[rVV10] ordered CoTeCl0.5Br0.5 in #25: ΔEf = -0.37 eV per atom
[PET-OMAD-S (machine-learned potential)] ordered Mg0.5Hg0.5S in #166, neutral missing Mg atom, 28 atoms per supercell, pure elements as reference: defect formation enthalpy ΔHf = 5.72 eV